DFT results

1. bulk SiGe (F-43m) in which Mg substitutes for 6.25% of the Ge (N_Mg = 1.5×10²¹ cm⁻³), ordered alloy, periodic array of neutral dopants, at the undoped r2SCAN lattice, no spin-orbit coupling: LAK on r2SCAN geometries (remark: not checked against measurements) conduction band energy at the L point with respect to the CBM in the pristine host 0.450 eV